gas-phase dissociation ZrCl3(NMe2) → ZrCl2(NMe2) + Cl by ωB97M-V//ωB97X-D3(BJ) (remark: not checked against measurements) => bond dissociation energy at 0 K 5.00 eV
Al3O3N in non-crystalline form, reaction Al-O + H2O → Al-OH + H-O of one molecule with one Al-O bond, arithmetic mean across 3 typical bonds by rev-vdW-DF2 on r2SCAN+rVV10 geometries (remark: the same calculation in r2SCAN+rVV10 missed its lab check on reaction energies; a learned potential made the glass; the search is unsure in glasses with a metal; many such bonds gave no path; at some sites the attacked bond doesn't fully break; at some sites it includes a lasting rearrangement of the glass) => reaction energy (from the free gas and the empty glass, negative if favourable) 1.05 eV
splitting of surface-bound HCl into adsorbed chlorine and hydrogen atoms on Ni/Si-terminated NiSi(111) by rev-vdW-DF2 (remark: this method missed its lab check) => activation barrier from the adsorbed reactant 0.06 eV, energy of the transition state relative to the gas-phase reactant -0.22 eV
hydroxyl-covered wurtzite-type ZnO(0001) bearing 5.6 bridge-bonded OH groups per square nanometer, C atom (in C2H5O3Zn; bonded to 2 H, O and C) of the adsorbed product of the step O-ZnEt* + O3 → O-Zn(OOOEt)* (earlier: ZnEt2 binds at O-H and loses Et as C2H6), at a coverage of 0.92/nm² by r2SCAN on r2SCAN+rVV10 geometries (remark: the slab has an unscreened polarization field; the product may have lower forms) => Bader charge of C (ground state) 0.45 e, Bader charge of C (with the core hole, counting its charge) -0.61 e, adsorbate's gain of Bader electrons with the core hole (which overstates the charge transfer) 0.13